DFT results

| crystal | symmetry | case | theory | remark | result |
|---|---|---|---|---|---|
| the gas-phase dissociative ionization e⁻ + AlHBr → AlH + Br⁺ + 2 e⁻ | - | - | ωB97M-V//ωB97X-D3(BJ) | not checked against measurements | thermodynamic energy threshold E_thr at 0 K 14.48 eV |
| monoclinic HfO2 | P21/c | N on O's site next to a vacancy of O, charge +3, on the O site with 3 Hf at 2.04 to 2.14 Å, atom: O with 1 N at 1.53 Å and 2 Hf at 2.06 to 2.17 Å, 1.5 Å from the defect | PBEsol ΔSCF on r²SCAN geometries | such values missed their lab check | O 1s core-level shift relative to the same site in the perfect crystal 2.09 eV; ΔEB(O 1s) relative to the perfect-crystal O site average 1.86 eV |
| dissociation step *SiF(CH3)3 → *SiF(CH3)2 + *CH3 on the (0001) facet of Ru | - | - | optB88-vdW//rev-vdW-DF2 | not checked against measurements | reaction energy at infinite separation of the adsorbed species -0.58 eV |
| yttrium-doped wurtzite GaN (16.7% of cation sites) | - | (0001) film at -3% biaxial strain, one quasi-random Ga40Y8N48 cell, single domain | r²SCAN+rVV10 | not checked against measurements | stiffness matrix element C11 316 GPa; stiffness matrix element C12 162 GPa; stiffness matrix element C13 127 GPa; stiffness matrix element C33 342 GPa; stiffness matrix element C44 62 GPa |
| Al-Nb compound Al3Nb | I4/mmm, no. 139 | Nb_Al-V_Al pair, D022 structure | PBEsol + transition-state theory with r²SCAN vibrations | the same calculation in r2SCAN missed its lab check on diffusion in compounds | base-10 logarithm of the point-defect diffusivity (cm²/s) at 300 °C for migration within the basal plane -14.1 |
| a-InGaZnO4 at a low density of 5.24 g/cm³ | - | 10 O atoms (those within 4 Å of the defect) at an O vacancy (charge 0; the missing O was bonded to 1 In, 1 Ga and 1 Zn; nearest metals Zn at 1.6 Å, Ga at 1.8 Å, In at 2.5 Å, Zn at 2.6 Å and In at 3.1 Å) | r²SCAN | not checked against measurements; a learned potential made the glass | mean initial-state ΔEB(O 1s) relative to the same atoms with no defect -0.20 eV |
| Li-Pt compound LiPt7 | Fm-3m, no. 225 | - | RPBE | not checked against measurements | ballistic-limit conductance per cross-sectional area, current crossing the (001) plane 1.37 ×10¹⁵ S/m²; ballistic-limit conductance per cross-sectional area, current crossing the (110) plane 1.37 ×10¹⁵ S/m²; ballistic-limit conductance per cross-sectional area, current crossing the (111) plane 1.29 ×10¹⁵ S/m²; ballistic conductance per area, mean over all planes 1.37 ×10¹⁵ S/m² |
| Al,Sc-codoped polar orthorhombic (Pca2_1) Hf0.5Zr0.5O2 with Al on 6.25% and Sc on 6.25% of the cation sites and compensating vacancies on 3.12% of the O sites | - | stress-free, one quasi-random Hf14Zr14Al2Sc2O62 cell, uniform polarization reversal through the tetragonal structure | LDA | not checked against measurements; a more distorted form of the stress-free polar phase is lower | total energy change on polarization reversal with the dopant configuration frozen 45.7 meV per formula unit; switched charge density along c divided by two (Ps) 46.5 μC/cm2 |
| β-Si3N4 | - | interstitial hydrogen atom adjacent to silicon-site germanium, charge -1 | r²SCAN | - | Q_N (Bader, single atom at r = 1.7 Å from the defect centre) -2.16 e; N Bader charge averaged over 2 atoms located 1.8 Å from the center of the defect -2.15 e; Q_N (Bader, single atom at r = 2.2 Å from the defect centre) -2.04 e; Si Bader charge averaged over 2 atoms located 2.8 Å from the center of the defect 3.10 e; Si Bader charge averaged over 4 atoms located 3.0 Å from the center of the defect 3.10 e; Q_Si (Bader, single atom at r = 3.2 Å from the defect centre) 3.12 e |
| single gas-phase pair of neutral Al and I atoms | - | lowest electronic state found, classical scattering by the repulsive part of the potential, by centre-of-mass energy | scalar-relativistic PBE0 | not checked against measurements | transport cross-section σtr at E = 100 eV 4.20 Å²; transport cross-section σtr at E = 300 eV 2.42 Å²; transport cross-section σtr at E = 1000 eV 1.23 Å²; transport cross-section σtr at E = 3000 eV 0.577 Å² |
| bare (110) face of NiAl | - | surface Al atom (bonded to 6 Ni and 4 Al, and to O of the adsorbate; 0.1 Å above the adsorbate-free surface's top heavy atom; one of 2 alike) beside intact adsorbed CF3COOH, coverage 1.08 per nm² | PBEsol ΔSCF on r²SCAN+rVV10 geometries | its lab check passed, but had no case like this | Al 2p3/2 binding energy shift relative to the substrate peak 0.24 eV |
| gas-phase reaction Te(NEt2)2 + H2O → Te(NEt2)(OH) + HNEt2 | - | - | CCSD(T)//PBE0-D3(BJ) | not checked against measurements | ΔH_rxn at 298 K 8.0 kJ/mol |
| layered hexagonal ZnO doped with 33.3 cat% Mg, held flat | - | clamped to the wurtzite phase's (0001) plane at +1% biaxial strain, one quasi-random Zn32Mg16O48 cell | LDA | not checked against measurements | a-axis lattice parameter 3.237 Å; lattice parameter c 4.581 Å |
| indium nitride InN | P6_3mc, no. 186 | threading edge dislocation (TED), Burgers vector 1/3⟨11-20⟩, line along [0001], glide plane (1-100), core structure: 4 ring, dipole array with cores 20 Å apart | LAK on r²SCAN geometries | the same calculation in HSE06 missed its lab check; the cell has little or no gap, so it may not be converged | energy of the highest occupied state above the bulk valence band maximum, for a bulk band gap of 0.23 eV 0.32 eV; lowest unoccupied level relative to the bulk VBM (bulk band gap 0.23 eV) 0.34 eV |
| HfO2 (polar orthorhombic Pca2₁) doped with Al on 6.25% of the cation sublattice and charge-balanced by vacancies on 1.56% of O sites | - | (111) film at +1% biaxial strain, one quasi-random Hf30Al2O63 cell, uniform polarization reversal with oxygen crossing the cation planes, through Pbcm | r²SCAN+rVV10 | - | volume per cation at the transition state 32.61 Å3; calculated electronic band gap (at the transition state) 4.03 eV |
| bare (110) face of tungsten | - | reaction HfCl4 → HfCl3* + Cl* at a full inhibitor layer of butyl(dimethylamino)dimethylsilane (bound by SiMe2(nBu)(NMe2) → SiC8H20N* + ½ H2; 2.0 per nm²), 1.48 nm² cell, gas at 10 Pa | transition-state theory on rev-vdW-DF2//r²SCAN+rVV10 | not checked against measurements; from a constrained structure, not a true saddle; the inhibitors move aside, over an unknown barrier; the top may be a constrained point on the way into the layer; with estimated vibrations | log10 of the reverse rate constant in s⁻¹ at 250 °C 4.6; log₁₀ of the forward reaction rate per surface site (s⁻¹) at 250 °C, back reaction ignored 3.2 |